Task: estimate the optB88-vdW//rev-vdW-DF2 result for the conversion of adsorbed Al(CH$_{3}$)$_{2}$ClF and adsorbed TaF$_{4}$ into adsorbed Ta(CH$_{3}$)F$_{4}$ and adsorbed Al(CH$_{3}$)ClF on Al-terminated Al$_{3}$Ta(110) (remark: this method puts whole depositions too far uphill).
Answer: reaction energy E$_{rxn}$, non-interacting separate adsorbates -0.01 eV

Q: What does DFT-r2SCAN give for polar o-ZrO$_{2}$ with 3.12% of the cations replaced by Ca and 1.56% of the O sites left vacant as compensation ((111) thin film, in-plane biaxial strain -2%, one Zr$_{31}$CaO$_{63}$ quasirandom supercell, homogeneous ferroelectric switching with the path passing through the tetragonal polymorph) (remark: the same calculation in r2SCAN+rVV10 missed its lab check; real films switch at far lower fields)?
A: The E$_{c}$,int from the path's maximum slope, forward direction is 6.7 MV/cm and the intrinsic E$_{c}$ from the steepest slope of the path (backward) is 6.2 MV/cm.

Q: What does r2SCAN + harmonic transition-state theory give for a Si dangling bond (backed by one Ge, one O and one Si) near the interface of HfO$_{2}$/SiO$_{2}$ on Si$_{0.75}$Ge$_{0.25}$(001) strained to Si (0.6 Å into the Si0.75Ge0.25 from interface 1, the upper (001) face of Si0.75Ge0.25 against SiO2, total charge -1, reaction: Si-H → H in one of that atom's back bonds) (remark: one path at one site in one model; a carrier stays in the bands, so the reacting atoms have another charge; only H's modes are counted, with one too many at the saddle; no tunnelling; the same calculation in HSE06 missed its lab check)?
A: The forward H/D kinetic isotope effect at 125 °C is 1.3 and the forward H/D kinetic isotope effect at 400 °C is 1.2.

Task: estimate the binary-encounter-Bethe (BEB) theory on Hartree-Fock orbitals with an ωB97M-V threshold result for gaseous Cu(nacnac)(CO) (name: carbonyl(N,N'-dimethyl-2,4-pentanediiminato)copper) (remark: not checked against measurements; Hartree-Fock's electronic state may differ from DFT's).
Answer: electron-impact total ionization cross section (TICS) at 50 eV 23.1 Å², electron-impact total ionization cross section (TICS) at 70 eV 25.3 Å², electron-impact total ionization cross section (TICS) at 100 eV 25.5 Å², electron-impact total ionization cross section (TICS) at 200 eV 21.5 Å², electron-impact total ionization cross section (TICS) at 500 eV 13.4 Å² and electron-impact total ionization cross section (TICS) at 1000 eV 8.35 Å²